[rev-vdW-DF2] C absorbed interstitially just beneath the CoSi(100) surface with Co/Si termination, 1.3 C atoms/nm², most stable site up to 2.15 Å deep (remark: this method missed its lab check on pure metals): relative energy (on-surface carbon taken as zero) = 0.64 eV
[r2SCAN ΔSCF on r2SCAN+rVV10 geometries] adsorbate-free Ru (0001) facet, surface Ru atom (bonded to 9 Ru, and to Mo of the adsorbate; 0.1 Å above the adsorbate-free surface's top heavy atom) beside the adsorbed product of the step MoF6 → MoF5* + F*, coverage 0.99 per nm² (remark: its lab check passed, but had no case like this; the product may have lower forms): Ru 3d5/2 binding energy (referenced to the Fermi level, calibrated to one measured line) = 279.96 eV, ruthenium 3d5/2 core-electron binding energy shift (ΔCEBE) from the same level in the substrate = -0.04 eV, initial-state contribution to the substrate-referenced ruthenium 3d5/2 binding-energy shift = -0.27 eV, Ru 3d5/2 final-state shift vs. the substrate line = 0.23 eV
[LC-ωPBE-D3(BJ)/SMD//B3LYP-D4] the aqueous cleavage of the In-N bond of InCl2(H2O)-NH2 (a cluster model of InN) by acid hydrolysis with H3O⁺, 3 further explicit waters, etchant at 1 mol/L, hydrolysis (remark: this method missed its lab check; includes the metal's uptake of water; the metal may hold too few waters): reactant-complex free energy at 25 °C, referenced to the free reactants = -30.1 kJ mol⁻¹, Gibbs energy of the transition state relative to the separated reactants (In-N breaks and H transfer, 25 °C) = 33.4 kJ/mol, ΔG(separated reactants → product complex) at 25 °C = -8.1 kJ mol⁻¹
[RPBE ΔSCF on r2SCAN+rVV10 geometries] adsorbate-free Ir (111) facet, In atom (in C2H6In; bonded to 2 C, and to 3 Ir of the surface) of the adsorbed product of the step InMe3 → InMe2* + Me*, coverage 0.98 per nm² (remark: not checked against measurements; the product may have lower forms): core-level In 3d5/2 binding-energy shift (relative to In bonded to 3 C in gaseous InMe3, after adding the adsorbate-free surface's work function) = -1.60 eV
[PBEsol ΔSCF on r2SCAN+rVV10 geometries] bare Si(100) p(2×2) surface with tilted dimers, N atom (in H8NSi3; bonded to 3 Si) of reacted trisilylamine (split into H8NSi3 (on Si) and H (on Si)), coverage 0.85 per nm² (remark: not checked against measurements; other products may be lower): N 1s core-level shift with respect to N bound to 3 Si atoms in gaseous SiH3(NSi2H6) = -0.66 eV
[RPBE//rev-vdW-DF2] conversion of surface-bound MoOCl4 and SiH3 into surface-bound MoOCl3 and SiH3Cl on Mo(321) (remark: this method puts whole depositions too far uphill): reaction energy for separately adsorbed reactants and products = 0.10 eV
[optB88-vdW//rev-vdW-DF2] SiN(C(CH3)(NCH3))(CH3) adsorbed on Ni/Si-terminated NiSi(111) (remark: the same calculation in rev-vdW-DF2 missed its lab check): formation energy with CH4(g), NH3(g), SiH4(g) and H2(g) as reference species = 2.05 eV
[PBEsol on HSE06 geometries] rutile TiO2 in P42/mnm, Fe on Ti's site, charge +1, spin 3/2, about C2v symmetry, nucleus: O with 3 Ti at 1.92 to 2.03 Å, 3.54 Å from the atom with the most spin, mean of 2 alike (remark: this charge is never the stable one; the ground state is unsure; the sign means little, as η is near 1): ¹⁷O quadrupole coupling constant = -1.19 MHz
[r2SCAN+rVV10] clean GaAs(001)-c(4×4)β surface, reaction Al(CH3)3(g) → Al(CH3)2* + CH3* (dissociative adsorption) at the two atoms of one dimer (bare As and bare As), the dimer is the middle one of its block, 1.28 nm² cell: R(Al-As) in the transition-state geometry, new bond = 4.08 angstrom, R(C-As) in the transition-state geometry, new bond = 2.13 angstrom, transition-state interatomic distance of the Al–C bond broken in the reaction = 2.45 angstrom, lower limit of the transition-state imaginary frequency = 88 cm-1
[r2SCAN+rVV10//rev-vdW-DF2] dissociation of adsorbed CH2CH into C2H2* and H* on Al-terminated Al3Ti(110) (remark: not checked against measurements): reaction energy for separately adsorbed reactants and products = -0.04 eV
[ωB97M-V//ωB97X-D3(BJ)] gas-phase dissociation CF3COMe⁺ → CH3C(O)CF2⁺ + F, parent molecule: 1,1,1-trifluoroacetone (remark: not checked against measurements): ΔE_diss(0 K) = 3.16 eV
[r2SCAN+rVV10] Sr-doped polar orthorhombic HfO2 (Pca2₁) with Sr on 3.12% of cation sites and charge-compensating vacancies on 1.56% of O sites, (001) film at 0% biaxial strain, one quasi-random Hf31SrO63 cell, uniform polarization reversal with the polar and spacer layers swapping roles (remark: not checked against measurements; the band's highest image may be no saddle): polarization switching barrier = 76.9 meV per formula unit
[unimolecular rate theory on PBE0-D3(BJ)] gaseous cyclo[C(CH(CH3)2)CH2CH2CH(CH3)CH2CH], 10 Pa in 100 Pa of N2 (remark: the same calculation in ωB97M-V missed its lab check on main-group rates; faster routes may be missing): decadic logarithm of the maximum total rate coefficient for single-step unimolecular decomposition in s⁻¹ at 100 °C = -21.7, decadic logarithm of the maximum total rate coefficient for single-step unimolecular decomposition in s⁻¹ at 200 °C = -13.3, decadic logarithm of the maximum total rate coefficient for single-step unimolecular decomposition in s⁻¹ at 300 °C = -7.6, decadic logarithm of the maximum total rate coefficient for single-step unimolecular decomposition in s⁻¹ at 400 °C = -3.5, lower bound on the temperature at which the total one-step unimolecular decomposition rate reaches 0.01 s⁻¹ = 450 °C
[transition-state theory on rev-vdW-DF2//r2SCAN+rVV10] amorphous SiO2 with 4.1 OH per nm², reaction O-H* + Ru(EtCp)(dmpd) → O-Ru(EtCp)* + Hdmpd (Ru(EtCp)(dmpd) = (2,4-dimethylpentadienyl)(ethylcyclopentadienyl)ruthenium) at a full inhibitor layer of acetic acid (bound by AcOH + OH* → C2H3O2* + H2O; 3.4 per nm²), 1.45 nm² cell, gas at 10 Pa (remark: not checked against measurements; crowded by its periodic images; from a constrained structure, not a true saddle; one patch of a glass that a learned potential made; the slab has a lower form; with estimated vibrations): Arrhenius E_a of the reaction from the adsorbed state at 250 °C = 1.67 eV, common logarithm of the forward reaction rate coefficient (per second, from the adsorbed state) at 250 °C = -2.8
[PBE0-D3(BJ)/SMD//B3LYP-D4] SiON wet-etch step in which HF2⁻ cleaves the Si-O bond of the model cluster Si(OSiH3)2(NH2)-OSiH3 in water, 3 further explicit waters, etchant at 1 mol/L, an alternative to the lowest path found, associative path (remark: this method missed its lab check): Gibbs free energy barrier at 25 °C (largest rise from the reactants or any preceding minimum) = 69.1 kJ mol⁻¹
[CCSD(T)//ωB97X-D3(BJ)] cleavage of the GeCl3–F bond in gas-phase GeFCl3 (remark: not checked against measurements): 0 K bond dissociation energy = 5.22 eV
[LDA + Landauer transport] (31-41) twin boundary of HCP Ti (remark: the same calculation in r2SCAN missed its lab check; may depend on the cell's size; its magnetic state is unsure): RA = 2.62 fΩ m², mean electron reflection probability = 62.5 %, Landauer G/A = 0.2384 ×10¹⁵ S/m²
[HSE06 (relaxed in HSE06)] an O vacancy in amorphous In-Zn oxide (In:Zn = 1:3) (remark: a learned potential made the glass; not checked against measurements; the RPA puts such levels lower in energy; leaves out sites that trap nothing; some of its traps are shallow in r2SCAN, and may ionise in a larger cell): standard deviation among sites of the thermodynamic charge transition level (+2/0) = 0.30 eV, transition energy E(+2/0), standard deviation over sites, after any downhill jump in each charge state = 0.28 eV, σ_sites of the +2/0 transition level, both charges at a single site = 0.22 eV
[DFT (PBEsol)] monoclinic (P21/c) ZrO2 with Ce on 6.25% of the cation sites, clamped to the polar phase's (001) plane at -1% biaxial strain, in its own lowest orientation, one quasi-random Zr30Ce2O64 cell (remark: not checked against measurements): relative energy with respect to the ferroelectric Pca2_1 film = -29.7 meV per formula unit
[PBE0-D3(BJ)] gas-phase reaction InH2(NCO) → InH2 + NCO: In-N bond length to the leaving ligand in the reactant = 2.048 angstrom, Σ(Wiberg-Mayer bond orders) to the leaving ligand = 0.73, relaxed stretching force constant of the bond being broken = 225 N/m, Bader charge of the leaving ligand in the reactant = -0.69 e, electronic dissociation energy to frozen fragments = 411 kJ mol⁻¹
[RPBE] cubic CoSi2 in Fm-3m, fluorite-type structure, in tension along [100], other stresses relaxed (remark: past the first instability in r2SCAN): tensile Cauchy stress σ at a strain of 15% = 12.9 GPa, tensile Cauchy stress σ at a strain of 17.5% = 14.6 GPa, tensile Cauchy stress σ at a strain of 20% = 16.6 GPa, tensile Cauchy stress σ at a strain of 22.5% = 19.1 GPa, tensile Cauchy stress σ at a strain of 25% = 21.5 GPa, tensile Cauchy stress σ at a strain of 27.5% = 23.8 GPa
[r2SCAN+rVV10] Cu_Mo defect in a free-standing 2H-MoTe2 monolayer (remark: such values missed their lab check): (2+/1+) charge transition level above the VBM = -0.48 eV, (2+/1+) charge transition level below the CBM = 1.66 eV, position of the +2/+1 defect transition level relative to E_vac = -5.56 eV, (1+/0) charge transition level above the VBM = 0.14 eV, (1+/0) charge transition level below the CBM = 1.04 eV, position of the +1/0 defect transition level relative to E_vac = -4.94 eV
[DFT (PBEsol)] isolated Mo adatom on Cu(100) with 25% Ag in the top layer (remark: not checked against measurements; the adatom is metastable, as it's lower once it enters or rearranges the surface; the added element's arrangement is assumed): lowest hopping diffusion barrier = 0.544 eV, E_a for exchange with a surface atom = 0.442 eV
[RPBE ΔSCF on r2SCAN+rVV10 geometries] bare Ta(110), surface Ta atom (bonded to H and 10 Ta; level with the adsorbate-free surface's top heavy atom; one of 2 alike) beside reacted H2O (split into OH (on Ta) and H (on Ta)), coverage 0.81 per nm² (remark: other products may be lower): Ta 4f7/2 binding energy (referenced to the Fermi level, calibrated to one measured line) = 22.00 eV, tantalum 4f7/2 core-electron binding energy shift (ΔCEBE) from the same level in the substrate = 0.43 eV
[PBEsol on r2SCAN geometries] monoclinic HfO2(001) film with TaN(001) top and bottom electrodes, model's only Hf atom bonded to four O and one Ta in the monoclinic HfO2(001) in a stack (remark: atoms' shifts narrowly missed their lab check; one small model of the interface; the stack has a lower, rebuilt form; the shift's zero is unsure by a few tenths of an eV; the frozen core made Hf's shifts 21% too large in test molecules): initial-state Hf 4f binding-energy shift (relative to the mean line 3 to 5.5 Å from the metal in the monoclinic HfO2(001)) = 0.38 eV
[PBEsol ΔSCF on r2SCAN geometries] monoclinic HfO2, La substituting for Hf, charge -1, atom: O with 2 Hf at 1.97 to 2.07 Å and 1 La at 2.26 Å, 2.3 Å from the defect (remark: such values missed their lab check): O 1s core-level shift relative to the same site in the perfect crystal = -0.58 eV, O 1s binding energy minus its site-averaged value in the defect-free lattice = -0.82 eV
[scalar-relativistic r2SCAN] free pair of neutral copper and rhenium atoms, lowest electronic state found: ΔE from the lowest to the next-lowest electronic configuration found at R = 0.35 Å = 0.63 eV, ΔE from the lowest to the next-lowest electronic configuration found at R = 0.5 Å = 0.28 eV, ΔE from the lowest to the next-lowest electronic configuration found at R = 0.6 Å = 0.28 eV, ΔE from the lowest to the next-lowest electronic configuration found at R = 0.9 Å = 0.88 eV, ΔE from the lowest to the next-lowest electronic configuration found at R = 1 Å = 0.63 eV, ΔE from the lowest to the next-lowest electronic configuration found at R = 1.1 Å = 0.31 eV
[PBE0-D3(BJ)/SMD//B3LYP-D4] aqueous oxidation of the Si-H bond of Si(SiH3)(NH2)(OH)-H (a cluster model of silicon with nitrogen) by HO2⁻, 3 further explicit waters, etchant at 1 mol/L, an alternative to the lowest path found, multistep oxidation (remark: this method missed its lab check; rough, as a constrained structure stands in for a saddle): Gibbs free energy barrier at 25 °C (largest rise from the reactants or any preceding minimum) = 58.9 kJ mol⁻¹
[scalar-relativistic PBE0] free pair of neutral bromine and thallium atoms, lowest electronic state found, relative to the separate atoms (remark: not checked against measurements): two-body interaction energy at 0.35 Å separation = 9696.1 eV, two-body interaction energy at 0.4 Å separation = 6699.0 eV, two-body interaction energy at 0.45 Å separation = 4726.3 eV, two-body interaction energy at 0.5 Å separation = 3364.5 eV, two-body interaction energy at 0.6 Å separation = 1806.8 eV, two-body interaction energy at 0.7 Å separation = 1051.5 eV
[r2SCAN-D4//PBE0-D3(BJ)] gas-phase reaction SnCl2(AsH3) → SnCl2 + AsH3 (remark: not checked against measurements): ΔH_diss(298 K) of the bond = 35.8 kJ mol⁻¹
[PBE0-D3(BJ)//ωB97X-D3(BJ)] gas-phase dissociative ionization e⁻ + RhMe(CO)4 → RhMe(CO)3 + CO⁺ + 2 e⁻ (remark: not checked against measurements): thermodynamic threshold (T = 0 K) = 14.62 eV
[HSE06 hybrid DFT] AlN, Zn substituting for Al neighboring a N-site vacancy, in its lowest form at each charge (remark: not checked against measurements): defect level E(+2/+1) − E_v, hydrostatic strain with ΔV/V₀ = -1.5% = 1.286 eV, defect level E(+2/+1) − E_v, hydrostatic strain with ΔV/V₀ = +1.5% = 1.471 eV, Fermi level above E_V at which the stable charge state changes between +2 and +1, with -2% biaxial strain in the (001) plane = 1.303 eV, Fermi level above E_V at which the stable charge state changes between +2 and +1, with +2% biaxial strain in the (001) plane = 1.439 eV, CTL (+2/+1) from the valence band edge at -1% strain, [100] uniaxial loading, most favourable orientation = 1.377 eV, CTL (+2/+1) from the valence band edge at +1% strain, [100] uniaxial loading, most favourable orientation = 1.398 eV